Computed values

| Crystal | System | Functional | Remark | Result |
|---|---|---|---|---|
| (101)-oriented alpha-cristobalite SiO2 with 4.9 Q3 Si-OH surface sites per nm² | band of the C-H stretch of CH bonded to two C and Ru (the higher in wavenumber of 2 such; one mode per cell) at the reacting site after the step Ru(chd)(CO)3 → Ru(chd)(CO)2* + CO (chd = 1,3-cyclohexadiene), simulation cell of 1.6 nm² | rev-vdW-DF2 | the product may have lower forms | average bond length for the stretching mode 1.093 Å |
| β-Si3N4(10-10) covered with NH2 (4.5 nm⁻²) and NH (4.5 nm⁻²) | band of the N-H stretch of weakly hydrogen-bonded NH bonded to two Si (3 modes per cell) at the reacting site after the step N-H* + HfCl4 → N-HfCl3* + HCl, simulation cell of 1.3 nm² | r²SCAN+rVV10 | the product may have lower forms | average bond length for the stretching mode 1.014 Å; longitudinal Cartesian force constant between the bonded atoms 40.7 eV/Å²; hydrogen-bonding distance r(H···Cl) 2.50 Å |
| OH-terminated amorphous InGaZnO4 (6.9 OH nm⁻²) | band of the antisymmetric Si-C stretch of CH3 bonded to Si (mixed with the rock of CH3 bonded to Si; skeletal bend at Si bonded to two C and two O; one mode per cell) at the reacting site after the step O-H* + O-SiMe2(NMe2)* → (O)2SiMe2* + HNMe2 (earlier: SiMe2(NMe2)2 binds at O-H and loses NMe2 as HNMe2), simulation cell of 1.2 nm² | r²SCAN+rVV10 | one small patch, and a learned potential made the glass; the product may have lower forms | average bond length for the stretching mode 1.867 Å; longitudinal Cartesian force constant between the bonded atoms 14.7 eV/Å²; relative contribution of the named vibration to the band 40 % |
| Ru(0001) (clean) | band of the antisymmetric C-H stretch of CH3 bonded to three Ru (6 modes per cell) at the reacting site after the step AlMe2* → AlMe* + Me* (earlier: AlMe3 monomer dissociates at its bond to Me), simulation cell of 1.0 nm² | GGA-PBEsol | one Me had left the Al atom beforehand, which the equation doesn't show; the product may have lower forms | average bond length for the stretching mode 1.134 Å |
| Si(100)-(2×1)-H phase with all dimers doubly occupied as H–Si–Si–H | band of the Si-H stretch of SiH bonded to three Si (5 modes per cell) at the reacting site before the step Si-H* + Ir(acac)3 → Si-Ir(acac)2* + Hacac, simulation cell of 1.2 nm² | r²SCAN+rVV10 | - | average bond length for the stretching mode 1.493 Å; longitudinal Cartesian force constant between the bonded atoms 16.1 eV/Å² |